Calculated properties

- OH-terminated amorphous SiO2 (4.1 OH nm⁻²), reaction O-H* + SiMe2(tBu)(NMe2) → O-SiMe2(tBu)* + HNMe2 (SiMe2(tBu)(NMe2) = (tert-butyl)(dimethylamino)dimethylsilane), A = 1.45 nm² per cell: r²SCAN+rVV10 (remark: one patch of a glass that a learned potential made; the slab has a lower form) Si–O bond length of the newly formed bond in the product 1.65 Å
- α-phase Al2O3(0001) surface after hydroxylation, with an areal density of bridging OH of 15.3 nm⁻², reaction O-H* + SiPh(OMe)3 → O-SiPh(OMe)2* + MeOH (first ligand exchange), A = 1.37 nm² per surface cell: r²SCAN+rVV10 length of the newly formed Si-O bond in the product 1.61 Å